DFT results

MgTiPt2 [P4/mmm] was studied in r²SCAN, where its shear modulus μ equals 84.6 GPa, its Young's modulus E equals 216 GPa, its Poisson ratio equals 0.28, its ρ_calc equals 12.4 g/cm^3, its incompressibility K equals 162 GPa and its universal anisotropy index A^U equals 0.30. Mg₂Pd₃Al [Cmmm] was studied in r²SCAN, where its shear modulus μ equals 37.7 GPa, its Young's modulus E equals 102 GPa, its Poisson ratio equals 0.36, its ρ_calc equals 7.19 g/cm^3, its incompressibility K equals 118 GPa and its universal anisotropy index A^U equals 3.6. Within r²SCAN, ScZnGa₂ [P4/mmm] is found to have a shear modulus μ of 66.5 GPa, a Young's modulus E of 160 GPa, a Poisson ratio of 0.20, a ρ_calc of 6.29 g/cm^3, an incompressibility K of 89.7 GPa and a universal anisotropy index A^U of 0.02. Pr(HPO₃)(H₂PO₂)·2H₂O [P2₁2₁2₁] was studied in r2SCAN+rVV10, where its shear modulus μ equals 14.0 GPa, its Young's modulus E equals 34.6 GPa, its Poisson ratio equals 0.24, its ρ_calc equals 2.83 g/cm^3, its incompressibility K equals 19.8 GPa and its universal anisotropy index A^U equals 3.2. Within r²SCAN, YHf2Fe9 [R-3m] is found to have a shear modulus μ of 84.2 GPa, a Young's modulus E of 212 GPa, a Poisson ratio of 0.26, a ρ_calc of 9.08 g/cm^3, an incompressibility K of 147 GPa and a universal anisotropy index A^U of 0.09. Within r²SCAN, NpOS [P4/nmm] is found to have a shear modulus μ of 70.5 GPa, a Young's modulus E of 181 GPa, a Poisson ratio of 0.28, a ρ_calc of 9.65 g/cm^3, an incompressibility K of 137 GPa and a universal anisotropy index A^U of 0.11. In the lab, NpOS (P4/nmm) shows a density of 9.71 g/cm³ (tetragonal). Within r2SCAN+rVV10, C₆H₁₀NNaO₉S [P1̄] is found to have a shear modulus μ of 10.4 GPa, a Young's modulus E of 27.2 GPa, a Poisson ratio of 0.31, a ρ_calc of 1.90 g/cm^3, an incompressibility K of 22.7 GPa and a universal anisotropy index A^U of 1.8. Within r²SCAN, TbAl₄ [Imma] is found to have a shear modulus μ of 59.3 GPa, a Young's modulus E of 144 GPa, a Poisson ratio of 0.21, a ρ_calc of 4.70 g/cm^3, an incompressibility K of 82.1 GPa and a universal anisotropy index A^U of 0.13. Experiment gives TbAl4 (phase not stated) a density of 4.661 g/cm³ (X-ray density). K₂LaAcTe₄ [P2/m] was studied in r2SCAN+rVV10, where its shear modulus μ equals 16.7 GPa, its Young's modulus E equals 41.6 GPa, its Poisson ratio equals 0.25, its ρ_calc equals 5.01 g/cm^3, its incompressibility K equals 27.2 GPa and its universal anisotropy index A^U equals 1.0. Within r²SCAN, BaMg₂Zn [Cmcm] is found to have a shear modulus μ of 16.2 GPa, a Young's modulus E of 40.3 GPa, a Poisson ratio of 0.25, a ρ_calc of 3.52 g/cm^3, an incompressibility K of 25.8 GPa and a universal anisotropy index A^U of 1.4. cubic perovskite SrHfO₃ was studied in r²SCAN, where its shear modulus μ equals 107 GPa, its Young's modulus E equals 266 GPa, its Poisson ratio equals 0.25, its ρ_calc equals 7.47 g/cm^3, its incompressibility K equals 175 GPa and its universal anisotropy index A^U equals 0.32. Experimentally, SrHfO3 (orthorhombic perovskite, Pnma) has a shear modulus of 87.9 GPa (ceramic, 298 K, 91% dense, ultrasonic pulse-echo) and a density of 7.6 g/cm³. Experimentally, SrHfO3 (perovskite, Pnma) has a Young's modulus of 194 GPa. Within r2SCAN+rVV10, C10H8Br2CdI2N2 [P21/c] is found to have a shear modulus μ of 4.3 GPa, a Young's modulus E of 11.4 GPa, a Poisson ratio of 0.34, a ρ_calc of 3.01 g/cm^3, an incompressibility K of 9.7 GPa and a universal anisotropy index A^U of 8.5. Within r²SCAN, Ti₅TaAl₂ [Pbam] is found to have a shear modulus μ of 66.1 GPa, a Young's modulus E of 168 GPa, a Poisson ratio of 0.27, a ρ_calc of 5.91 g/cm^3, an incompressibility K of 121 GPa and a universal anisotropy index A^U of 2.3. Sc2Pt2In3Ge [Cm] was studied in r²SCAN, where its shear modulus μ equals 44.1 GPa, its Young's modulus E equals 117 GPa, its Poisson ratio equals 0.33, its ρ_calc equals 9.47 g/cm^3, its incompressibility K equals 111 GPa and its universal anisotropy index A^U equals 1.3. Ti₄CN₂ [Cmcm] was studied in r²SCAN, where its shear modulus μ equals 155 GPa, its Young's modulus E equals 384 GPa, its Poisson ratio equals 0.24, its ρ_calc equals 5.19 g/cm^3, its incompressibility K equals 250 GPa and its universal anisotropy index A^U equals 0.13. Within r²SCAN, La₂IrPdSi₄ [Amm2] is found to have a shear modulus μ of 56.1 GPa, a Young's modulus E of 146 GPa, a Poisson ratio of 0.30, a ρ_calc of 7.30 g/cm^3, an incompressibility K of 120 GPa and a universal anisotropy index A^U of 0.13.